* Li2MoNa2O4 (C2/m): optB88-vdW (remark: doubtful: it includes the strain energy of another functional's geometry) energy of formation -2.03 eV per atom
* C24H16S2 (P21/c), pressure: 2 GPa: SCC-DFTB+LJ (tight binding) (remark: doubtful) mean electron mass 2.99 electron masses
* Ga5InSe3Te3 (Cm), +1% biaxial strain in (001), no Poisson relaxation: rev-vdW-DF2 hole mass (harmonic mean over directions) 0.281 m_e
* α-magnesium pyrovanadate, -1% [010] uniaxial strain: r2SCANh calculated band gap 4.53 eV
* FrCu3S2 (P-3m1): PBEsol volume 27.1 Å³ per atom
* Cs2K2ZrSe4 (C222): r2SCAN volume 49.6 Å³ per atom
* ordered Ta1.5Nb0.5O5 (Cm), (001) in-plane biaxial strain of +0.8%: r2SCAN (remark: doubtful) mean electron mass 0.47 electron masses
* C22H14N2 (P21/c), pressure: 1 GPa: SCC-DFTB+LJ (tight binding) calculated smallest direct gap 2.529 eV
* HfZr2TiN4 (C2): MACE-MPA-0 (machine-learned potential) transverse speed of sound in a polycrystal 3.976 km/s, elastic Debye temperature 584.2 K
* S (elemental sulfur) (P3221), pressure: 0.5 GPa: HSE06+D3 lattice constant a 7.773 Å, lattice constant c 4.316 Å, density 2.122 g/cm³, mean distance to the nearest neighbour 2.040 Å, shortest distance from S to its first shell of neighbours 2.037 Å, longest distance from S to its first shell of neighbours 2.044 Å [expt.: S (α, Fddd) at ambient pressure: density 2.06 g/cm³]
* GaLaRu2 (Cmcm), lattice fixed to that of LaRu2Si: r2SCAN density of states within about 0.2 eV of the Fermi level 0.699 states/eV per atom
* Ni3In (P63/mmc): BLYP density of states within about 0.2 eV of the Fermi level 1.080 states/eV per atom, spin polarisation near the Fermi level -43.28 %, largest spin moment on one atom 0.174 μB